DFT results

| formula | symmetry | method | G0W0-BSE energy of the first direct exciton [eV] | computed exciton binding energy included in the optical gap [eV] |
|---|---|---|---|---|
| GaPSe2S2 | P222 | G0W0 with the Bethe-Salpeter equation (from r2SCAN) | 2.46 | 0.78 |